Crystal, Case, Theory, Remark, Energy relative to the polar Pca21 phase [meV per formula unit]
ZrO2:Ti (6.25 cat%) in the monoclinic P21/c phase, "0 GPa, Zr30Ti2O64 quasirandom supercell, single configuration", r²SCAN+rVV10, not checked against measurements, -37.0